First-principles data

1. orthorhombic Rb2GeClI2Br (space group Immm): HSE06 (remark: doubtful: the cell and its end members may not have kept one structure) energy of mixing from Rb2GeClBr3 and Rb2GeClI3 in the Immm structure -16.02 meV/atom